First-principles data

formula; case; method; remark; result
O2* → 2 O* step over Rh(111) with ethylcyclopentadienyl (EtCp) preadsorbed at 1.9 ligands/nm²; surface cell area 1.57 nm²; RPBE//rev-vdW-DF2; not checked against measurements; reaction energy (each species adsorbed separately) -2.73 eV
Ti + Ba system (two neutral atoms in free space); lowest-lying state found, central collision (b = 0), energy in the centre-of-mass frame; scalar-relativistic CCSD(T); not checked against measurements; "distance of closest approach (at 100 eV) 1.143 Å; distance of closest approach (at 300 eV) 0.874 Å; distance of closest approach (at 1000 eV) 0.615 Å; distance of closest approach (at 3000 eV) 0.4339 Å"